At the hybrid DFT (HSE06) level, Cu2In in Fd-3m (remark: doubtful) shows a density of states within about 0.4 eV of the Fermi level of 0.228 states/eV per atom.
At the rSCAN level, a substitutional Ag impurity at the Cu site (Ag<sub>Cu</sub>) (next to 8 Cu) in rhombohedral Pd<sub>3</sub>Cu<sub>4</sub> in R-3 (on 1 of 16 sublattice sites) (remark: doubtful) shows a density of states within about 0.4 eV of the Fermi level of 0.447 states/eV per atom.
At the DFT (r2SCAN) level, Pd substituting for Pt (next to 2 Co, 4 Fe, 2 Ni and 4 Pt) in Fe4Co2Pt5Ni5 in Amm2 (1 in 10) shows a density of states within about 0.4 eV of the Fermi level of 0.560 states/eV per atom, a spin polarisation near the Fermi level of -43.70 %, a net spin moment of the cell of 43.75 μB and a largest spin moment on one atom of 3.338 μB.
At the hybrid DFT (HSE06) level, a substitutional Cu impurity at the Ag site (Cu<sub>Ag</sub>) (site 3 of 3) in orthorhombic AuAg<sub>5</sub>In<sub>2</sub> in Pbam (on 1 of 20 sublattice sites) shows a density of states within about 0.4 eV of the Fermi level of 0.246 states/eV per atom.
At the OFR2 level, a neutral vacant Sn site (Va<sub>Sn</sub>) (next to 1 Ag and 6 Au) in orthorhombic Au<sub>5</sub>Ag<sub>3</sub>In<sub>6</sub>Sn<sub>2</sub> in Pmm2 (supercell size: 32 atoms) (remark: doubtful) shows a density of states within about 0.4 eV of the Fermi level of 0.361 states/eV per atom.
According to DFT (r2SCAN), a substitutional Pd impurity at the Cu site (Pd<sub>Cu</sub>) in tetragonal CuHf<sub>2</sub>Bi<sub>3</sub> in P-4m2 (on 1 of 4 sublattice sites) has a density of states within about 0.4 eV of the Fermi level of 0.524 states/eV per atom.
At the WC level, neutral C on the Si site (C<sub>Si</sub>) (site 2 of 6) in trigonal SnSi<sub>6</sub>C in P3m1 (supercell size: 32 atoms) (remark: doubtful: the k-mesh, or the interpolation on it, may be too coarse) shows a density of states within about 0.4 eV of the Fermi level of 0.177 states/eV per atom.
According to DFT-PBEsol, triclinic Sc<sub>8</sub>Te<sub>5</sub>S<sub>3</sub>Se<sub>2</sub> in P1 has a density of states within about 0.4 eV of the Fermi level of 0.440 states/eV per atom and an energy of mixing from Sc4Te4Se and Sc4S4Se in the C2/m structure of 43.36 meV/atom.
At the rVV10 level, a substitutional Nb impurity at the Pt site (Nb<sub>Pt</sub>) (site 4 of 5) in trigonal Pt<sub>5</sub>S<sub>4</sub>Se<sub>6</sub> in P3m1 (dopant: Nb, 5%) shows a density of states within about 0.4 eV of the Fermi level of 0.268 states/eV per atom.
At the N12 level, tetragonal Ni<sub>9</sub>ZnSb<sub>2</sub> in P4/mmm shows a density of states within about 0.4 eV of the Fermi level of 0.862 states/eV per atom, a spin polarisation near the Fermi level of -4.53 % and a largest spin moment on one atom of 0.123 μB.
According to r2SCAN+rVV10, Hf5TiN6 in R32 has a density of states within about 0.4 eV of the Fermi level of 0.266 states/eV per atom.
At the r2SCAN+SOC level, tetragonal Ti<sub>2</sub>PtGe<sub>2</sub> in P4/mbm shows a density of states within about 0.4 eV of the Fermi level of 0.651 states/eV per atom.